Q: What does r²SCAN give for the F–C complex (F_O–C_Al) in α-aluminium oxide (R-3c, No. 167) (charge +3, C1 symmetry, local vibrational mode: the 3rd highest of 3, mostly of atoms other than the defect's C and F) (remark: its lab check passed, but had no case like this)?
A: The harmonic vibrational frequency is 1045 cm^-1.

Task: estimate the binary-encounter-Bethe (BEB) theory on Hartree-Fock orbitals with an ωB97M-V threshold result for gaseous FeI(CO)3 (name: tricarbonyliodoiron) (remark: not checked against measurements; a ground state's spin is unsure).
Answer: total electron-impact ionization cross section at 10 eV 0.493 Å² and total electron-impact ionization cross section at 12 eV 1.72 Å²

Q: What does PBEsol on HSE06 geometries give for La-site Co in A-type lanthanum(III) oxide (charge -2, spin 1, about C1 symmetry, nucleus: Co with 3 O at 1.91 to 2.29 Å and 2 La at 3.08 to 3.10 Å, part of the defect and with the most spin) (remark: transition-metal guests' couplings missed their lab check; the orbital term is left out, and may be large)?
A: The ⁵⁹Co Fermi contact coupling constant is -55.2 MHz and the anisotropic ⁵⁹Co hyperfine parameter b (A∥ = a + 2b) is -37.2 MHz.

Task: estimate the r2SCAN with semicore states result for an O atom (bonded to 1 In and 3 Zn at 1.96 to 2.16 Å) in In-Zn-O in the amorphous phase (In:Zn at. ratio 1:2) (defect-free, melt-quenched sample 5) (remark: such values missed their lab check; a learned potential made the glass).
Answer: C_Q(¹⁷O) 0.75 MHz

Q: What does PBEsol ΔSCF on r2SCAN+rVV10 geometries give for a C atom (bonded to 3 H and Al; one of 2 alike) of intact adsorbed AlMe2(OiPr) on β-Si3N4(0001) with 6.0 F and 6.0 NH per nm² (adsorbate coverage of 0.67 per nm²) (remark: not checked against measurements; at best metastable, as a reacted form is lower)?
A: The C 1s binding energy shift relative to C bonded to 3 H and Al in gas-phase AlMe2(OiPr) is -1.23 eV.

Task: estimate the DLPNO-CCSD(T)/CBS//B3LYP-D4 plus ωB97M-V/SMD solvation with no outer waters and a literature proton hydration energy result for the loss of H⁺ from [Co(C3H2O4)(H2O)4]⁺ to give [Co(C3H2O4)(OH)(H2O)3] in water (ligand, in any protonation state: malonate) (remark: the same calculation in ωB97M-V/SMD missed its lab check; the method's mean absolute error on like measurements is 4.4 log units).
Answer: negative base-10 logarithm of the acid dissociation constant at 25 °C 2.8

Task: estimate the HSE06 on r2SCAN geometries result for an O atom (bonded to 1 In, 1 Ga and 2 Zn; to 1 In and 2 Zn without the defect; 3.44 Å from the defect) at interstitial H (charge +1; as a hydroxyl; nearest metals Zn at 2.3 Å, Ga at 2.5 Å, Zn at 2.5 Å, In at 2.7 Å and Ga at 2.9 Å) in a-InGaZnO (In:Ga:Zn = 2:1:2) (remark: such values missed their lab check; a learned potential made the glass).
Answer: C_Q(¹⁷O) 2.53 MHz

Q: What does GGA-PBEsol give for the band of the O-H stretch of weakly hydrogen-bonded OH bonded to Si (the higher in wavenumber of 2 such; one mode per cell) at the reacting site before the step O-Hf(C5H5)2Cl* + H2O → O-Hf(C5H5)2(OH)* + HCl (earlier: HfCp2Cl2 binds at O-H and loses Cl as HCl) on (101) surface of α-cristobalite SiO2 with 4.9 Q³ silanols/nm² (cell covering 1.6 square nanometres) (remark: such values missed their lab check in r2SCAN+rVV10)?
A: The harmonic frequency is 3591 cm^-1.

Task: estimate the ωB97M-V//ωB97X-D3(BJ) result for the product complex of the gas-phase protolysis Cu(hfac)(vtms) + HI → Cu(vtms)I + Hhfac (singlet; Hhfac: hexafluoroacetylacetone (enol), hfac: hexafluoroacetylacetonate, vtms: vinyltrimethylsilane, SiC5H12) (remark: not checked against measurements).
Answer: relative enthalpy at 298 K (vs. separated reactants) -40.9 kJ mol⁻¹

Task: estimate the LAK on r2SCAN geometries result for an In atom (bonded to 5 O at 2.09 to 2.25 Å) in In-Zn-O in the amorphous phase (In:Zn at. ratio 1:5) (defect-free, melt-quenched sample 3) (remark: such values missed their lab check, which had only other elements; a learned potential made the glass; the sign means little, as η is near 1).
Answer: ¹¹⁵In C_Q 243 MHz

Q: What does r2SCAN+rVV10 with HSE06 band edges give for S-site O in galena (lead sulphide) (under the most favourable growth conditions for the dopant, Δμ_O = -2.54 eV and Δμ_S = -1.34 eV relative to the elemental phases) (remark: not checked against measurements)?
A: The formation energy at the VBM for charge state 0 is 0.78 eV and the energy of defect formation with the Fermi level at the gap centre is 0.78 eV.

Q: What does GGA-PBEsol give for the band of the O-H stretch of hydrogen-bonded OH bonded to two Hf (one mode per cell) at the reacting site before the step O-H* + MoO2Cl2 → O-MoO2Cl* + HCl on a-HfO2 surface at a coverage of 6.7 OH/nm² (cell covering 1.2 square nanometres) (remark: such values missed their lab check in r2SCAN+rVV10; one small patch, and a learned potential made the glass)?
A: The harmonic frequency is 3331 cm^-1.

Q: What does harmonic transition-state theory on optB88-vdW//rev-vdW-DF2 give for CH3OH* dissociation to CH3O* + H* on N(CH3)2/Mo(321) with 3.6 N(CH3)2 species/nm² (1.11 nm² of surface per periodic cell) (remark: the same calculation in rev-vdW-DF2 missed its lab check on clean surfaces' barriers)?
A: The lg(k_fwd/s⁻¹) at 200 °C is 11.6, the lg(k_fwd/s⁻¹) at 300 °C is 11.8, the lg(k_fwd/s⁻¹) at 400 °C is 12.0 and the base-10 logarithm of the per-site reverse rate constant in s⁻¹ at 300 °C and unit coverages is -4.4.

Task: estimate the HSE06 ΔSCF on r2SCAN+rVV10 geometries result for a surface Ga atom (bonded to 3 O, and to N of the adsorbate; 1.6 Å below the adsorbate-free surface's top heavy atom) beside the adsorbed product of the step OH* + N2H4 → NHNH2* + H2O on hydroxylated (010) face of beta-Ga2O3 bearing 5.8 terminal and 5.8 bridging OH groups per square nanometer (adsorbate coverage of 0.73 per nm²) (remark: its lab check passed, but had no case like this; its calibration, in a metal, may not carry over; the product may have lower forms).
Answer: BE(Ga 2p3/2) relative to E_vac of the surface prior to adsorption (single-line experimental calibration) 1122.50 eV

Task: estimate the r2SCAN on r2SCAN+rVV10 geometries result for a Mo atom (in F4HMoO; bonded to 4 F and O, and to 2 O of the surface) of the adsorbed product of the step O-MoF5* + H2O → O-MoF4(OH)* + HF (earlier: MoF6 binds at O-H and loses F as HF) on amorphous InGaZnO4 with 6.9 OH per nm² (coverage 0.86 per nm²) (remark: one small patch, and a learned potential made the glass; the surface is metastable, as it has a lower form; the product may have lower forms; less sure, as electrons probably drifted into a level that the hole pulls down).
Answer: Bader charge of Mo with the core hole (hole charge included) 2.69 e and adsorbate's uptake of Bader electrons in response to core ionisation (overstates the charge transfer) 0.82

Task: estimate the harmonic transition-state theory on optB88-vdW//rev-vdW-DF2 result for the reaction SiClF* → SiCl* + F* on Si-terminated ZrSi2(021) (axes c < a < b) (remark: the same calculation in rev-vdW-DF2 missed its lab check on barriers).
Answer: lg(k_fwd/s⁻¹) at 200 °C 6.2, lg(k_fwd/s⁻¹) at 300 °C 7.4, lg(k_fwd/s⁻¹) at 400 °C 8.2 and base-10 logarithm of the per-site reverse rate constant in s⁻¹ at 300 °C and unit coverages 5.1